compound & symmetry & system & method & remark & result \\
\hline
MgZrCuZn & F-43m & - & LDA & - & formation energy per atom -0.23 eV atom⁻¹ \\
InGaAsP & P-4m2 & - & PBEsol & - & lowest zone-centre optic mode frequency (negative when imaginary) 48.07 1/cm \\
Cu$_{2}$SiO$_{4}$ & I-42d & - & HSE03 & - & magnetic moment per atom 0.29 μB per atom \\
MgBe$_{2}$Zn$_{2}$S$_{5}$ & R3m & - & PET-OMAD-S (machine-learned potential) & - & cell volume per atom 17.8 Å3/atom \\
SiSn & R-3m & - & PET-MAD-S 1.6 (machine-learned potential) & metallic, and in good metals electrons carry most of the heat; the lattice part leaves out scattering by electrons, so may be too high & average κ$_{L}$ at room temperature 13.62 W m-1 K-1; κ$_{ph}$(300 K) perpendicular to the c axis 15.21 W m-1 K-1; c-axis lattice thermal conductivity at room temperature 10.43 W m-1 K-1; mean κ$_{lat}$ of the monoisotopic crystal at room temperature 14.11 W m-1 K-1 \\
BeZnGe$_{2}$As$_{4}$ & I-4 & +1% uniaxial strain along [110] & r²SCAN & - & cell volume per atom 21.2 Å3/atom \\
BaAg$_{2}$ZnSn & Imm2 & - & PBEsol & - & bulk modulus K 57 GPa \\
Ta$_{3}$Ir$_{5}$ & Amm2 & - & LDA & - & density of states within about 0.2 eV of the Fermi energy 0.572 states/eV per atom \\